DFT results

Task: estimate the HISS result for MoN2F4 (space group P-1) (+1.6% uniaxial strain along [100]).
Answer: net magnetic moment 0.3 μB/atom

Task: estimate the HSE12s result for Mn2RhB2 (space group Cmmm).
Answer: net magnetic moment 1.7 μB/atom

Q: What does LAK give for Zn3CoN (space group P4/mmm) (-1% [001] uniaxial strain)?
A: The net magnetic moment is 0.2 μB/atom.

Task: estimate the r2SCAN+D3(BJ) result for TiSTe (space group P-6m2) (6 GPa).
Answer: net magnetic moment 0.0 μB/atom

Task: estimate the PBEsol result for Ru3Mo3N4 (space group P4mm) (in the Nb3Mo3N4 lattice).
Answer: net magnetic moment 0.1 μB/atom

Q: What does LDA give for Fe6ZnGe (space group P4/mmm) (+1.6% biaxial strain in the (001) plane, other dimensions held)?
A: The net magnetic moment is 1.7 μB/atom.

Q: What does WC give for D03 Fe3Ga (space group Fm-3m) (4 GPa)?
A: The net magnetic moment is 1.5 μB/atom.

Task: estimate the PBEsol result for Pd4Ni (space group I4/mmm) (+1% [110] uniaxial strain).
Answer: net magnetic moment 0.4 μB/atom